DFT results

compound; symmetry; case; functional; remark; result
vacant O site near the interface of orthorhombic-phase HfO2(100) on amorphous Al2O3; -; at a depth of 2.1 Å inside the orthorhombic HfO2, measured from interface 2, with 3 Hf nearest neighbours; HSE06 hybrid DFT; one site in one model; "net spin magnetic moment in charge state 0 0.00 μB; shortest distance between Hf atoms on opposite sides of the vacancy, charge state 0 3.41 angstrom"
Ta2C; P-3m1; vacancy-assisted vanadium migration, on the Ta sublattice, in a pair with one Ta vacancy; optB86b-vdW on r2SCAN geometries; the same calculation in r2SCAN missed its lab check; extrinsic diffusion activation energy (fixed vacancy concentration) 3.02 eV
adsorbate-free AlN(10-10); -; ordered monolayer of the thiol C11H22S (R-SH → RS* + H*, R = undec-10-enyl, H* on a surface anion), packing density 4.32 molecules/nm², 2 per supercell; optB88-vdW on rev-vdW-DF2 geometries; "this kind of calculation missed its lab check; such changes were mostly too negative"; work function shift relative to the uncoated surface, from the vacuum potential step in the absence of band bending -0.12 eV
the aqueous cleavage of the Sn-O bond of Sn(OH)3-OSn(OH)3 (a cluster model of SnO2) by H3PO4; -; 1 further explicit water, etchant at 1 mol/L, a path on which the metal first binds the new group; LC-ωPBE-D3(BJ)/SMD//B3LYP-D4; "this method missed its lab check; in ωB97M-V/SMD it lies below a neighboring minimum, so is no barrier from that side; includes the metal's uptake of water; the metal may hold too few waters; forms with a further bridge, which can be much lower, were left out"; "Gibbs free energy change at 25 °C from the separated reactants to transition state 1 (Sn-O bond-forming step) -32.1 kJ/mol; TS3 free energy vs. free reactants (Sn-O bond rupture, 25 °C) -32.8 kJ/mol"